First-principles data

formula, case, method, remark, result
an O vacancy near the interface of amorphous La2O3 on amorphous HfO2, "0.4 Å into the amorphous HfO2 from interface 2, at a site bonded to 3 Hf + 1 La", HISS, one site in one model; not converged with the cell's size; a lower structure may be missing; the same calculation in HSE06 missed its lab check, transition level above valence band of amorphous La2O3 (+2/0) 4.20 eV
aqueous-phase reaction of F⁻ with Si(SiH3)F2-SiH3 (Si cluster model) that breaks the Si-Si bond, "with 1 more explicit water and 1 M etchant, adduct-forming associative path", DLPNO-CCSD(T)/CBS//B3LYP-D4 plus ωB97M-V/SMD solvation, "this method missed its lab check; the change with temperature is unreliable; rough, as its top isn't a saddle; with so few waters the barrier may be far off", "log10 of the Eyring rate per bond in s⁻¹ (80 °C, 1 mol/L of etchant) 3.7"